Calculated properties

AuPdSrSi₂ in I4̄m2, no. 119, Ge_Si defect, 1 of 10 replaced by vdW-DF2 -> DOS within ~0.4 eV of E_F 0.468 states/eV per atom
W₄Ti₂CN₅ in P3m1, no. 156, B_C defect, 1 of 4 replaced by r2SCAN+SOC (remark: doubtful: it includes the strain energy of another functional's geometry) -> substitution energy 1.2 eV
ferroelectric LN in R3c, no. 161, Ga_Li defect, 1 of 8 replaced by optB88-vdW (remark: doubtful: the moment doesn't fit the electron count, so bands are partly filled on this k-mesh) -> total spin magnetic moment of the cell 0.524 μB, max. atomic spin moment m_s 0.093 μB
FeAl6 in Cmcm, Ge substituting for Al (site 2 of 3), 1 in 24 by optB88-vdW (remark: doubtful: it includes the strain energy of another functional's geometry) -> substitution energy 0.7 eV
Ca2PbBr6, Se substituting for Br (next to 1 Ca and 2 Pb) in a sheet, 1 in 18 by DFT-HSE06 -> calculated largest spacing between adjacent energy levels near the Fermi level 3.049 eV, calculated gap between the highest occupied and lowest unoccupied levels 0.812 eV, total spin magnetic moment of the cell 1 μB, max. atomic spin moment m_s 0.556 μB
InZnBa₂ (110) in Fm3̄m, no. 225, 14.5 Å slab by TASK -> DOS within ~0.2 eV of E_F 0.770 states/eV per atom
GaRh₂V in P4/mmm, no. 123, Vac_Ga[0] defect, 32 atoms per supercell, pure elements as reference by DFT-PBEsol -> E_form 2.1 eV
ScHfRhZn in P4mm, (110) surface, 6.9 Å film by r2SCAN+SOC -> work function Φ 4.0 eV